Simulation summary

## Fe2STe, sheet, +1.2% uniaxial strain in its plane, at right angles to a shortest lattice vector
GGA-PBEsol results
near-Fermi-level density of states (DOS, window half-width ≈ 0.2 eV): 0.716 states/eV per atom